When In$_{4}$NP$_{2}$As in Pm, No. 6 (biaxial ε$_{∥}$ = -3%, (100) plane) is calculated with PET-OMat-S (machine-learned potential), the volume per atom is 23.1 A^3/atom.

In experiments on unstrained WO3 (P21/c), the band gap is 2.7 eV (indirect). When WO3 in P-421m (-2.4% uniaxial strain along [001], other dimensions held) is calculated with LAK, the calculated band gap E$_{g}$ is 1.94 eV.

We ran HSE06+BSE on XeF$_{2}$ in I4/mmm, No. 139 (at 4 GPa) and found that its lowest direct exciton binding energy is 2.255 eV and its photon energy of the first optically allowed exciton resonance is 3.429 eV.

We ran PBEsol on SmS$_{2}$ in P2$_{1}$/c, No. 14 and found that its volume per atom is 20.3 A^3/atom.